DFT-LDA gives Sn-doped SrZrO3 perovskite (2 Sn replacing Zr per 8 f.u.) (single quasirandom atomic arrangement, relaxed to σ_ij = 0) (remark: not checked against measurements) a ΔE vs. 0.75 SrZrO3 (perovskite) + 0.25 SrSnO3 (perovskite) of -29.8 meV per formula unit.